{"compound": "orthorhombic BiGe2Sr2", "space_group": "Cmmm, orthorhombic", "method": "r2SCAN+rVV10", "imaginary part of the interband dielectric function at 0.5 eV": 24, "imaginary part of the interband dielectric function at 0.75 eV": 20, "imaginary part of the interband dielectric function at 1 eV": 17, "imaginary part of the interband dielectric function at 1.25 eV": 14, "imaginary part of the interband dielectric function at 1.5 eV": 13, "imaginary part of the interband dielectric function at 2 eV": 13}
{"compound": "tetragonal MgSn8Sr2", "space_group": "P4/mmm, tetragonal", "method": "r2SCAN", "imaginary part of the interband dielectric function at 3 eV": 6.7, "imaginary part of the interband dielectric function at 5 eV": 5.4}
{"compound": "Ru2GeSi", "space_group": "P4/mmm", "method": "r2SCAN", "imaginary part of the interband dielectric function at 0.5 eV": 21, "imaginary part of the interband dielectric function at 0.75 eV": 11, "imaginary part of the interband dielectric function at 1 eV": 8.3, "imaginary part of the interband dielectric function at 1.25 eV": 7.8, "imaginary part of the interband dielectric function at 1.5 eV": 9.4, "imaginary part of the interband dielectric function at 2 eV": 13}
{"compound": "orthorhombic ordered LaGe1.5Si0.5", "space_group": "Imm2, orthorhombic", "method": "r2SCAN", "imaginary part of the interband dielectric function at 0.5 eV": 80, "imaginary part of the interband dielectric function at 0.75 eV": 47, "imaginary part of the interband dielectric function at 1 eV": 38, "imaginary part of the interband dielectric function at 1.25 eV": 35, "imaginary part of the interband dielectric function at 1.5 eV": 28, "imaginary part of the interband dielectric function at 2 eV": 18}
{"compound": "orthorhombic AgAuRhSc", "space_group": "Pmmm, orthorhombic", "method": "r2SCAN", "imaginary part of the interband dielectric function at 0.5 eV": 6.1, "imaginary part of the interband dielectric function at 0.75 eV": 10, "imaginary part of the interband dielectric function at 1 eV": 22, "imaginary part of the interband dielectric function at 1.25 eV": 35, "imaginary part of the interband dielectric function at 1.5 eV": 51, "imaginary part of the interband dielectric function at 2 eV": 38}
{"compound": "tetragonal Ca2Ge4NiZn3", "space_group": "P-4m2, tetragonal", "method": "r2SCAN", "imaginary part of the interband dielectric function at 3 eV": 13, "imaginary part of the interband dielectric function at 5 eV": 8.7}
{"compound": "monoclinic IrNi2Sr2", "space_group": "C2/c, monoclinic", "method": "r2SCAN", "imaginary part of the interband dielectric function at 3 eV": 9.5, "imaginary part of the interband dielectric function at 5 eV": 4.6}
{"compound": "CaAu2Al5", "space_group": "Immm", "method": "r2SCAN", "imaginary part of the interband dielectric function at 3 eV": 21, "imaginary part of the interband dielectric function at 5 eV": 4.1}
{"compound": "tetragonal Al5LaRu", "space_group": "P4/mmm, tetragonal", "method": "r2SCAN", "imaginary part of the interband dielectric function at 0.5 eV": 57, "imaginary part of the interband dielectric function at 0.75 eV": 25, "imaginary part of the interband dielectric function at 1 eV": 26, "imaginary part of the interband dielectric function at 1.25 eV": 26, "imaginary part of the interband dielectric function at 1.5 eV": 18, "imaginary part of the interband dielectric function at 2 eV": 14}
{"compound": "monoclinic Ge5Si2Sr5", "space_group": "C2/m, monoclinic", "method": "r2SCAN", "imaginary part of the interband dielectric function at 3 eV": 11, "imaginary part of the interband dielectric function at 5 eV": 6.4}
{"compound": "orthorhombic Al5CuIrSr", "space_group": "Imm2, orthorhombic", "method": "r2SCAN", "imaginary part of the interband dielectric function at 3 eV": 12, "imaginary part of the interband dielectric function at 5 eV": 6.5}
{"compound": "orthorhombic P4Sc3Ti", "space_group": "Cmmm, orthorhombic", "method": "r2SCAN", "imaginary part of the interband dielectric function at 0.5 eV": 9.2, "imaginary part of the interband dielectric function at 0.75 eV": 11, "imaginary part of the interband dielectric function at 1 eV": 11, "imaginary part of the interband dielectric function at 1.25 eV": 11, "imaginary part of the interband dielectric function at 1.5 eV": 12, "imaginary part of the interband dielectric function at 2 eV": 13}
{"compound": "orthorhombic AuIn4RhSr2", "space_group": "Amm2, orthorhombic", "method": "r2SCAN", "imaginary part of the interband dielectric function at 3 eV": 13, "imaginary part of the interband dielectric function at 5 eV": 4.1}
{"compound": "tetragonal BiO4Pu", "space_group": "I41/amd, tetragonal", "method": "r2SCAN+U", "imaginary part of the interband dielectric function at 3 eV": 2.9, "imaginary part of the interband dielectric function at 5 eV": 5.0}
{"compound": "orthorhombic ScZn2", "space_group": "Imma, orthorhombic", "method": "r2SCAN", "imaginary part of the interband dielectric function at 3 eV": 9.2, "imaginary part of the interband dielectric function at 5 eV": 13}
{"compound": "Mg2Pd3Zn3", "space_group": "Pmmm", "method": "r2SCAN", "imaginary part of the interband dielectric function at 0.5 eV": 88, "imaginary part of the interband dielectric function at 0.75 eV": 36, "imaginary part of the interband dielectric function at 1 eV": 23, "imaginary part of the interband dielectric function at 1.25 eV": 12, "imaginary part of the interband dielectric function at 1.5 eV": 7.8, "imaginary part of the interband dielectric function at 2 eV": 5.0}
{"compound": "rhombohedral Fe2Ge3", "space_group": "R-3c, rhombohedral", "method": "r2SCAN", "imaginary part of the interband dielectric function at 3 eV": 21, "imaginary part of the interband dielectric function at 5 eV": 13}
{"compound": "hexagonal BeSnTh", "space_group": "P63/mmc, hexagonal", "method": "r2SCAN", "imaginary part of the interband dielectric function at 3 eV": 15, "imaginary part of the interband dielectric function at 5 eV": 6.6}
{"compound": "tetragonal MgNb2Rh3", "space_group": "P4/mmm, tetragonal", "method": "r2SCAN", "imaginary part of the interband dielectric function at 0.5 eV": 88, "imaginary part of the interband dielectric function at 0.75 eV": 45, "imaginary part of the interband dielectric function at 1 eV": 30, "imaginary part of the interband dielectric function at 1.25 eV": 21, "imaginary part of the interband dielectric function at 1.5 eV": 24, "imaginary part of the interband dielectric function at 2 eV": 30}
{"compound": "Sr3Ca", "space_group": "Pm-3m", "method": "r2SCAN", "imaginary part of the interband dielectric function at 0.5 eV": 50, "imaginary part of the interband dielectric function at 0.75 eV": 29, "imaginary part of the interband dielectric function at 1 eV": 24, "imaginary part of the interband dielectric function at 1.25 eV": 16, "imaginary part of the interband dielectric function at 1.5 eV": 11, "imaginary part of the interband dielectric function at 2 eV": 4.4}
{"compound": "CoGe", "space_group": "P6/mmm", "method": "r2SCAN", "imaginary part of the interband dielectric function at 0.5 eV": 13, "imaginary part of the interband dielectric function at 0.75 eV": 14, "imaginary part of the interband dielectric function at 1 eV": 14, "imaginary part of the interband dielectric function at 1.25 eV": 17, "imaginary part of the interband dielectric function at 1.5 eV": 26, "imaginary part of the interband dielectric function at 2 eV": 15}
{"compound": "orthorhombic Ni5PdSc6", "space_group": "Cmmm, orthorhombic", "method": "r2SCAN", "imaginary part of the interband dielectric function at 0.5 eV": 9.9, "imaginary part of the interband dielectric function at 0.75 eV": 16, "imaginary part of the interband dielectric function at 1 eV": 14, "imaginary part of the interband dielectric function at 1.25 eV": 7.8, "imaginary part of the interband dielectric function at 1.5 eV": 6.7, "imaginary part of the interband dielectric function at 2 eV": 6.5}
{"compound": "tetragonal Nb4RuTa4", "space_group": "I4/mmm, tetragonal", "method": "r2SCAN", "imaginary part of the interband dielectric function at 0.5 eV": 112, "imaginary part of the interband dielectric function at 0.75 eV": 48, "imaginary part of the interband dielectric function at 1 eV": 31, "imaginary part of the interband dielectric function at 1.25 eV": 28, "imaginary part of the interband dielectric function at 1.5 eV": 25, "imaginary part of the interband dielectric function at 2 eV": 26}
{"compound": "orthorhombic Ag4CaSc", "space_group": "Cmmm, orthorhombic", "method": "r2SCAN", "imaginary part of the interband dielectric function at 0.5 eV": 28, "imaginary part of the interband dielectric function at 0.75 eV": 18, "imaginary part of the interband dielectric function at 1 eV": 18, "imaginary part of the interband dielectric function at 1.25 eV": 20, "imaginary part of the interband dielectric function at 1.5 eV": 18, "imaginary part of the interband dielectric function at 2 eV": 16}
{"compound": "tetragonal Ba2Ni", "space_group": "P42/mnm, tetragonal", "method": "r2SCAN", "imaginary part of the interband dielectric function at 0.5 eV": 23, "imaginary part of the interband dielectric function at 0.75 eV": 30, "imaginary part of the interband dielectric function at 1 eV": 26, "imaginary part of the interband dielectric function at 1.25 eV": 24, "imaginary part of the interband dielectric function at 1.5 eV": 25, "imaginary part of the interband dielectric function at 2 eV": 13}